DFT results

1. SrMg2Y (space group Fm-3m, cubic): DFT-PBEsol elastic Debye temperature 243.2 K
2. MgZn4Te4S (space group I-4, tetragonal): DFT-PBEsol elastic Debye temperature 229.9 K